| Crystal | Symmetry | Case | Theory | Remark | Result |
|---|---|---|---|---|---|
| Zr3Fe2Cu | - | thin (110)-oriented layer, roughly 9 angstroms thick | HSE06 hybrid DFT | - | electronic density of states near the Fermi level (within about 0.2 eV) 0.552 states/eV per atom |
| Co3Ag2Cu3 | P3m1, No. 156 | - | MS-B86bl | doubtful: it includes the strain energy of another functional's geometry | E_form 0.18 eV atom⁻¹ |